Calculated properties

Formula & Functional & Remark & d(Ta–N) at the transition state for the bond being cleaved [Å] & Modulus of the imaginary harmonic frequency of the transition structure on a rigid slab [cm-1] & Bader charge on the adsorbate in the transition state (net) [e] & ZPE(TS) − ZPE(reactant state) [eV] \\
\hline
Ta(NH$_{3}$)F$_{5}$* decomposition to TaF$_{5}$* and NH$_{3}$* over the N-terminated (10$\bar{1}$1) facet of epsilon-TaN & rev-vdW-DF2 & the barrier may be far too high, as the path may not begin at the reactant's lowest pose & 2.79 & 175 & -0.40 & -0.07 \\